{"compound": "AlCuNiZr", "space_group": "P-3m1", "method": "r²SCAN", "density of states within about 0.4 eV of the Fermi energy [states/eV per atom]": 0.487}